First-principles data

* tetragonal CaY<sub>2</sub> in I4/mmm: r²SCAN μ_0M_s 0.075 T, degree of spin polarisation at the Fermi energy -28 %
* tetragonal LaMnCoP<sub>2</sub> in I-4m2: r²SCAN V<sub>zz</sub> at the La nucleus -2.40 ×10²¹ V/m², asymmetry parameter η of the La EFG tensor 0.11, absolute value of the nuclear quadrupole coupling constant of lanthanum 11.9 MHz, highest nuclear quadrupole resonance frequency of lanthanum 2.56 MHz, V<sub>zz</sub> at the Mn nucleus 0.91 ×10²¹ V/m², asymmetry parameter η of the Mn EFG tensor 0.31
* triclinic C<sub>12</sub>H<sub>18</sub>MnO<sub>14</sub>S<sub>2</sub> in P-1: r2SCAN+U+rVV10 average spin moment per Mn atom including induced moments 5 Bohr magnetons
* orthorhombic LiBi<sub>3</sub>O<sub>4</sub>I<sub>2</sub> in Amm2: r²SCAN occupation n_6s per Bi atom 1.8, normalized first moment of the occupied Bi 6s projected density of states about the VBM -9.03 eV, occupation n_6p per Bi atom 1.5, normalized first moment of the occupied Bi 6p projected density of states about the VBM -3.89 eV, occupation n_2p per O atom 5.0, normalized first moment of the occupied O 2p projected density of states about the VBM -3.11 eV
* monoclinic KNa<sub>2</sub>SnF<sub>8</sub> in P2/m: r²SCAN mean Bader effective charge Q<sub>B</sub> of K 0.92 e, mean Bader effective charge Q<sub>B</sub> of Na 0.91 e, mean Bader effective charge Q<sub>B</sub> of Sn 2.84 e, mean Bader effective charge Q<sub>B</sub> of F -0.70 e
* monoclinic Ti<sub>2</sub>Pd<sub>2</sub>Au<sub>3</sub> in C2/m: r²SCAN absorption cross section per unit volume of a small sphere in water from 400 to 700 nm 11 μm²/μm³, absorption cross section per unit volume of a small sphere in water from 700 to 1350 nm 3.5 μm²/μm³
* tetragonal Fe<sub>4</sub>Rh<sub>2</sub>GaSi in P-4m2: r²SCAN absorption cross section per unit volume of a small sphere in water from 400 to 700 nm 14 μm²/μm³, absorption cross section per unit volume of a small sphere in water from 700 to 1350 nm 4.9 μm²/μm³
* orthorhombic K<sub>2</sub>NaOCl in Amm2: r2SCAN+rVV10 mean K Bader volume 21.7 Å3, mean Na Bader volume 11.4 Å3, mean O Bader volume 21.9 Å3, mean Cl Bader volume 41.1 Å3